Q: What does rev-vdW-DF2 give for the band of the O-H stretch of hydrogen-bonded OH bonded to Si (the 3rd highest in wavenumber of 3 such; one mode per cell) at the reacting site after the step O-H* + SiMe3(NEt2) → O-SiMe2(NEt2)* + CH4 on amorphous SiO2 with 4.1 OH per nm² (1.5 nm² cell) (remark: such values missed their lab check in r2SCAN+rVV10; one small patch, and a learned potential made the glass; the product may have lower forms)?
A: The harm. freq. is 2609 cm^-1.

Task: estimate the HSE06 at r2SCAN's lattice result for a pair made of Be incorporated on the Ga sublattice and F incorporated on the N sublattice in wurtzite gallium nitride in No. 186 (charge +1, Cs symmetry, local vibrational mode: the highest of 5).
Answer: harm. freq. 801 cm^-1

Task: estimate the RPBE//r2SCAN+rVV10 result for the etch step (*N)SiF3 + HF(g) + HF(g) → *NH + HF(g) + SiF4(g) (HF breaking the last Si-N back bond, with a second HF as the proton's relay; once the site has reacted with 2 HF; the site also has a dative bond) on β-Si3N4(0001) with a NH2 coverage of 6.0 nm⁻² and a NH coverage of 6.0 nm⁻² (1.50 nm² slab cell) (remark: r2SCAN+rVV10 missed its lab check on barriers; a higher saddle may lie on the way; a lower path may exist; the reference surface relaxed to a lower form; the saddle covers only a later part of the step; the saddle covers only part of the step).
Answer: reverse activation energy from the adsorbed products 2.51 eV

Task: estimate the r2SCAN with a full core hole result for an O atom (neighbours Ga at 1.86 Å (which has 5 O), Ga at 1.89 Å (3 O), In at 2.11 Å (5 O); 2.44 Å from the defect) at an O vacancy (charge 0; the missing O was bonded to 3 Ga; nearest metals Ga at 1.4 Å, Ga at 1.6 Å, Ga at 2.8 Å, Ga at 3.2 Å and Ga at 3.4 Å) in a-InGaO (In:Ga = 1:5) (broadened by 1 eV, energy scale aligned to the experimental peak of ZnO) (remark: not checked against measurements; a learned potential made the glass).
Answer: absolute height of the 1st of 2 peaks in the oxygen K-edge absorption spectrum 1.14 Mb and cross section at the 2nd of 2 maxima in the O K-edge NEXAFS 0.70 Mb

Q: What does r2SCAN ΔSCF give for a pair made of Si incorporated on the Hf sublattice and W incorporated on the Hf sublattice in monoclinic hafnium oxide (charge +2, atom: W with 7 O at 1.87 to 2.22 Å, part of the defect) (remark: such values missed their lab check, which had only other elements)?
A: The W 4f core-level shift with respect to W_Hf in the +2 charge state is -0.36 eV, the initial-state contribution to the W 4f core-level shift relative to substitutional W on the Hf site in charge state +2 is -0.41 eV and the W 4f XPS shift due to final-state effects (referenced to tungsten substituting for hafnium in the +2 charge state) is 0.05 eV.

Q: What does r2SCAN give for HfSi2 (hafnium disilicide) in No. 63 (C49 (axes c < a < b), relaxed uniaxial tension in the [001] direction) (remark: past the first instability in r2SCAN)?
A: The lowest vibrational frequency of a small supercell strained 12.5% in tension (rigid translations removed, imaginary shown as negative) is -2.06 THz, the lowest vibrational frequency of a small supercell strained 15% in tension (rigid translations removed, imaginary shown as negative) is -3.55 THz and the lowest vibrational frequency of a small supercell strained 22.5% in tension (rigid translations removed, imaginary shown as negative) is -6.40 THz.

Q: What does PBEsol (partly with r2SCAN force constants) + T-matrix and Boltzmann transport give for Ge incorporated on the Al sublattice in B3 aluminum antimonide (1E20 defects/cm3 of charge -1, Ge shifted off its lattice site (interstitial-like, adjacent vacancy), phonon scattering by carriers not included) (remark: the same calculation in r2SCAN missed its lab check on dopants that give free carriers; the defect's scattering is probably a little low; from a small supercell, whose images affect the defect strongly)?
A: The average inverse phonon lifetime due to defects at 0.5 THz is 0.18 ns⁻¹, the average inverse phonon lifetime due to defects at 1 THz is 7.3 ns⁻¹, the average inverse phonon lifetime due to defects at 1.5 THz is 94 ns⁻¹, the average inverse phonon lifetime due to defects at 2 THz is 88 ns⁻¹ and the average inverse phonon lifetime due to defects at 3 THz is 45 ns⁻¹.

Q: What does transition-state theory on r2SCAN+rVV10 give for the reaction Si-O + H2 → Si-H + H-O of one molecule with one Si-O bond in amorphous-phase Hf2Si2O5N2 (at one 1.64 Å bond selected for its low-energy transition state, attacked Si coordinated to 3 O and 1 N, leaving O to 1 Si and 2 Hf at 90° and 138° to that bond) (remark: not checked against measurements; a learned potential made the glass; other bonds change too; the search is unsure in glasses with a metal; the attacked bond doesn't fully break; no tunnelling or back reaction)?
A: The log10 of the reaction rate constant k in s⁻¹ at 400 °C, starting from the molecular precursor state beside the bond is 0.9, the common logarithm of the rate per bond in s⁻¹ at sorption equilibrium with 1 bar of gas at 400 °C is -4.1, the log10 of the reaction rate constant k in s⁻¹ at 900 °C, starting from the molecular precursor state beside the bond is 5.2 and the common logarithm of the rate per bond in s⁻¹ at sorption equilibrium with 1 bar of gas at 900 °C is 0.6.

Task: estimate the r2SCAN-D4/SMD//B3LYP-D4 result for HF2⁻ attack on an In(OH)F(H2O)-NHIn(OH)2(H2O) cluster representing InN with In–N bond rupture in aqueous medium (explicit solvation by 3 further H2O, 1 mol dm⁻³ etchant, mechanism in which the metal first coordinates the new ligand) (remark: this method missed its lab check; includes the metal's uptake of water; the metal may hold too few waters; forms with a further bridge, which can be much lower, were left out).
Answer: G_rel of the reactant complex (RC) at 25 °C, with the infinitely separated reactants set to zero -66.9 kJ/mol and ΔG‡ of the first step (concerted In–F formation and In–O cleavage) measured from the separated reactants at 25 °C -42.3 kJ/mol

Q: What does r2SCAN give for a pair made of substitutional Al and substitutional S in diamond-cubic germanium in No. 227 (spin magnetic moments of 0 and 1 μB in charge states +1 and 0, respectively) (remark: depends on the cell's size; from an extrapolated curve; such barriers missed their lab check, and real ones can be far lower)?
A: The classical electron-capture energy barrier from the crossing of the configuration-coordinate curves, initial charge +1 is 0.32 eV.

Q: What does r2SCAN+rVV10 give for W(NtBu)2(NMe2)2 adsorbed on bare TiN(111), ending in Ti (molecular adsorbate, areal density 0.68 nm⁻²) (remark: partly dissociated, with a bond stretched by over 18%; may include a change of the slab's magnetic state; the slab's magnetism is unchecked; the slab's magnetism is probably much exaggerated; at best metastable, as a reacted form is lower in r2SCAN+rVV10)?
A: The shortest W(adsorbate)-Ti(surface) bond length is 2.51 Å, the shortest C(adsorbate)-Ti(surface) bond length is 2.42 Å, the shortest N(adsorbate)-Ti(surface) bond length is 2.12 Å, the shortest H(adsorbate)-Ti(surface) bond length is 2.12 Å, the largest Δr(W–N) upon adsorption is 0.444 Å and the largest Δr(C–N) upon adsorption is 0.091 Å.

Q: What does r2SCAN give for amorphous Ni50Zr50 with one added Si atom (inserted into the largest voids, then relaxed, average over sites) (remark: not checked against measurements; a learned potential made the glass)?
A: The solution energy relative to bulk Si is -1.28 eV and the solution energy at the saddle point of the lowest-barrier hop, relative to bulk Si is -0.48 eV.

Task: estimate the RPBE on rescaled PBEsol geometries result for a freestanding [100]-oriented nanowire, 1 nm in diameter, of Co (cobalt) in No. 225 (26 atoms per unit cell) (remark: a lower magnetic state may have been missed).
Answer: DOS at EF 1.10 states/(eV atom)

Task: estimate the ωB97X-D3(BJ) result for the entrance-channel complex of the gas-phase PtCl2(CO)2 + Ga(CH3)3 → Pt(CH3)Cl(CO)2 + Ga(CH3)2Cl exchange reaction (S = 0).
Answer: d(Ga–Cl) for the bond formed by the reaction 2.66 Å and Ga-Cl Mayer bond order (bond formed by the reaction) 0.23

Q: What does rev-vdW-DF2 give for TiCl on Al(CH3)-covered, Al-terminated Al3Ti(110) (Al(CH3) coverage 5.7 nm⁻²) (slab cell with a surface area of 1.4 nm²) (remark: the layer has a lower arrangement that the search missed; the search may have missed a lower arrangement of the layer)?
A: The net QTAIM charge on the adsorbate is 0.15 e, the adsorbate-induced work function change is -0.11 eV and the highest-frequency harmonic mode of the adsorbate is 305 cm^-1.

Task: estimate the PBEsol on HSE06 geometries result for an N vacancy (charge -1; 4.0 Å into the amorphous Si3N4 from the interface at the N face (000-1) of Al0.25Ga0.75N; nearest its centre are Si at 1.3 Å, Si at 2.1 Å and N at 2.3 Å) in a stack of Si3N4/Al0.25Ga0.75N (polar faces) (remark: atoms' shifts narrowly missed their lab check; one small model of the interface; a bond of the stack has broken).
Answer: Si 2p ΔBE due to the defect (initial state, single atom, r = 1.3 Å from the defect centre) -0.06 eV, Si 2p ΔBE due to the defect (initial state, single atom, r = 2.1 Å from the defect centre) -0.50 eV, initial-state contribution to the defect-induced N 1s binding-energy shift ΔEB of an individual atom 2.3 Å from the defect center (algebraically lower of 2 distinct shifts at that distance) -0.40 eV, initial-state N 1s BE shift due to the defect for the atom with the higher of 2 distinct values 2.3 Å from its center -0.20 eV, N 1s ΔBE due to the defect (initial state, single atom, r = 2.6 Å from the defect centre) -0.29 eV and N 1s ΔBE due to the defect (initial state, single atom, r = 2.7 Å from the defect centre) -0.27 eV

Q: What does finite-field PBEsol give for those unreacted Si-H bonds that were held in place (3 per cell) around the step Si-H* + Hf(NEtMe)4 → Si-Hf(NEtMe)3* + HNEtMe on Si0.5Ge0.5(100)-(2×1), with one H on each dimer atom (1.2 nm² cell) (remark: not checked against measurements; one random arrangement of the alloy; the product may have lower forms; each bond is taken as a local mode)?
A: The total IR intensity of their stretching modes after the reaction step (electric field normal to the surface) is 31 km/mol.

Task: estimate the PBEsol result for Zn-doped BaTiO3 perovskite (1 Zn replacing Ba per 8 f.u.) (single-domain P4mm phase at 0 K, strain fixed at the stress-free geometry, pseudocubic a ≤ b ≤ c) (remark: the same calculation in r2SCAN+rVV10 missed its lab check; the cell is polar, so this may be a frozen ferroelectric's response).
Answer: average static dielectric constant 123, static relative permittivity along the a axis 174, zero-frequency dielectric constant for E ∥ b 174 and static permittivity εc 19.3

Q: What does RPBE//rev-vdW-DF2 give for decomposition of adsorbed SiH3SiH2SiH2 to adsorbed SiH2SiH2 and adsorbed SiH3 on Co/Si-terminated CoSi2(110) (remark: not checked against measurements; a bond is so stretched that an adsorbate may be little more than its pieces)?
A: The reaction energy with each species adsorbed separately is -0.95 eV.

Q: What does r2SCAN+rVV10 give for Sc/P co-substituted Pca2₁ HfO2 (Sc on 3.12% of cation sites, P on 3.12% of cation sites) (no applied stress, Hf30ScPO64 quasirandom supercell (one configuration), homogeneous reversal via polar-spacer layer interchange) (remark: this method missed its lab check; another path to the same state is lower; real films switch at far lower fields)?
A: The forward intrinsic coercive field (maximum-slope estimate from the switching path) is 17.1 MV/cm and the homogeneous-switching coercive field from the path's steepest slope, backward is 18.8 MV/cm.

Q: What does r2SCAN+rVV10 on r2SCAN geometries give for decohesion at a (111) layer of silver atoms substituting for iridium in Ir (iridium) in No. 225 (silver sheet concentration 3.91/nm², equivalent to 1 in every 4 primitive planar cells, neutral supercell, split at an interlayer distance of 2.22 Å) (remark: the same calculation in r2SCAN missed its lab check)?
A: The segregation energy per Ag atom from the bulk to the relaxed fracture surface (negative for an embrittler) is -1.21 eV and the relative change in relaxed cleavage energy compared with the pristine crystal is -12.8 %.

Task: estimate the r2SCAN+rVV10 result for the etch step XeF2(g) → 2 F (each on 1 Zr) + Xe (near the surface, with no covalent bond to it) (XeF2 breaking its Xe-F bond) on clean ZrN(100) slab (1.36 nm² slab cell) (remark: its electronic state is in doubt).
Answer: reaction ZPE change, ΔZPE_rxn (product minus separated reactants) 0.01 eV

Task: estimate the LDA result for charge-compensated Na-doped tetragonal ZrO2 (P42/nmc) with Na on 6.25% of cation sites and vacancies on 4.69% of O sites (no applied stress, one SQS realization with cell contents Zr30Na2O61) (remark: not checked against measurements).
Answer: pseudocubic short-axis length 5.043 Å, median of the three pseudocubic lattice parameters 5.045 Å and longest pseudocubic lattice parameter 5.079 Å

Task: estimate the PBEsol result for a single Pd adatom on monolayer MoTe2 (remark: the same calculation in r2SCAN+rVV10 missed its lab check on metal adatoms).
Answer: E_ads (vs. isolated atom, negative = bound) -2.951 eV